Simulation summary

formula	symmetry	functional	remark	ΔH_f [eV per atom]
CsGeTeS2	P1	HSE06	-	-0.64
K2MgSnTe4	I-42m	PET-OMAD-S (machine-learned potential)	-	-0.73
ReFeB2	Amm2	HSE06	doubtful	-0.18
KRhTe2	R-3m	LDA	doubtful: it includes the strain energy of another functional's geometry	-0.58
RbKS	P4/nmm	GGA-PBEsol	-	-1.04
HfTiSn2C4	P3m1	RPA@r2SCAN	-	0.24
MgCdTe2	Pmn21	r2SCAN+SOC	-	-0.80
ordered HgSe0.2Te0.8	R3m	vdW-DF3-opt2	doubtful: it includes the strain energy of another functional's geometry	-0.07
ordered Mg0.75Cd0.25O	Cmmm	GGA-PBEsol	-	-2.32
CoNiAu2Sn8	I4/mmm	SOGGA	-	-0.19
ordered FeSi0.5Ge0.5	P4/mmm	HSE06	-	0.35
GdVO4	P4/nbm	HSE06	-	-3.02